Simulation summary

r²SCAN+rVV10 run on wurtz-stannite Ag₂CdGeS₄, (110) surface plane finished: surface energy γ = 0.40 J/m²
r²SCAN run on BaZnGaF₇ (space group P2₁/c), (101̄) surface plane (remark: perhaps lowered by a distortion) finished: surface energy γ = 0.55 J/m²
r²SCAN run on Mg₃Zn₂Ga₃ (space group Cmcm), (010) surface plane finished: surface energy γ = 0.75 J/m²
r²SCAN+U run on NiAsO₃ (space group P1), (1̄21) surface plane finished: surface energy γ = 0.85 J/m²
r²SCAN run on Cu₃Ga₃SnSe₈ (space group P4̄), (102) surface plane (remark: may be polar) finished: surface energy γ = 0.49 J/m²
r²SCAN run on SrTe₂ (space group I4/mcm), (112) surface plane finished: surface energy γ = 0.40 J/m²
r²SCAN run on Ac(CN₂)Cl (space group P2₁/m), (001) surface plane finished: surface energy γ = 0.46 J/m²
r²SCAN run on FeBe₃ (space group Pm3̄m), (100) surface plane finished: surface energy γ = 2.78 J/m²
r²SCAN run on Zr₆C₃O₂ (space group C2/m), (131) surface plane finished: surface energy γ = 1.72 J/m²
r²SCAN+rVV10 run on CsHoTe₂ (space group P6₃/mmc), (202̄1) surface plane finished: surface energy γ = 0.50 J/m²
r²SCAN run on Pb2PtO4 (space group P42/mbc), (210) surface (remark: perhaps lowered by a distortion) finished: surface energy γ = 0.49 J/m²
r²SCAN run on Pd₂Se (space group Pnma), (211) surface plane finished: surface energy γ = 0.55 J/m²
r²SCAN run on La2MgO4 (space group Cmce), (100) surface (remark: may be polar) finished: surface energy γ = 2.37 J/m²
r²SCAN run on SrAg₄Cd (space group P6̄m2), (202̄1) surface plane finished: surface energy γ = 0.80 J/m²
r²SCAN+rVV10 run on BiSb₇Te₁₂ (space group C2/m), (001) surface plane finished: surface energy γ = 0.16 J/m²
r²SCAN+rVV10 run on RaCaF₄ (space group Cmc2₁), (061) surface plane finished: surface energy γ = 0.68 J/m²
r²SCAN+rVV10 run on chalcopyrite BeSnAs₂, (110) surface plane finished: surface energy γ = 0.97 J/m²
r²SCAN run on La₃Mg₄Si₄ (space group Immm), (121) surface plane finished: surface energy γ = 0.72 J/m²
r²SCAN+rVV10 run on ZrSn₂ (space group Fddd), (001) surface plane finished: surface energy γ = 1.52 J/m²
r²SCAN run on TlGaTe₂ (space group I4/mcm), (321) surface plane finished: surface energy γ = 0.22 J/m²
r²SCAN run on Pd2Ge (space group Pnma), (001) surface finished: surface energy γ = 1.32 J/m²
r²SCAN+rVV10 run on Y3GaS6 (space group Cmc21), (131) surface finished: surface energy γ = 0.83 J/m²
r²SCAN+rVV10 run on ZnScGaO₄ (space group P4₃22), (210) surface plane finished: surface energy γ = 1.65 J/m²
r²SCAN run on Ca₂InTaO₆ (space group R3), (101̄0) surface plane finished: surface energy γ = 1.48 J/m²